With r2SCAN on HSE06 geometries, we obtain for oxygen-site nitrogen neighboring silicon-site carbon (N_{O}–C_{Si}) in alpha-quartz silica [#154] (charge 0, spin 1/2, about C1 symmetry, nucleus: O with 1 C at 1.39 Å and 1 Si at 1.64 Å, 2.29 Å from the atom with the most spin) (remark: in a test radical the isotropic part was over 25% off the all-electron value) an isotropic ¹⁷O hyperfine coupling a of -3.23 MHz and an axial ¹⁷O hyperfine coupling b (A∥ = a + 2b) of -7.44 MHz. With HSE06, we obtain for an oxygen monovacancy neighboring oxygen-site carbon (V_{O}–C_{O}) in monoclinic hafnia [#14] (charge -1, spin 1/2, on the O site with 4 Hf at a mean 2.20 Å and the O site with 3 Hf at a mean 2.08 Å, about C1 symmetry, nucleus: O with 4 Hf at 2.10 to 2.26 Å, 2.1 Å from the atom with the most spin) an isotropic ¹⁷O hyperfine coupling a of -7.88 MHz, an axial ¹⁷O hyperfine coupling b (A∥ = a + 2b) of -1.64 MHz, a quadrupole coupling eQVzz/h of ¹⁷O of -0.78 MHz, a field-gradient asymmetry η of 0.88, a net spin on the atom (in its Voronoi cell) of 0.012 electrons and a net s spin on the atom (in its PAW sphere) of 0.001 electrons.